| Formula | Space group | Method | D(EF) [per eV per atom] |
|---|---|---|---|
| tetragonal AlPt4Pd4 | I4/mmm | DFT (r2SCAN) | 1.10 |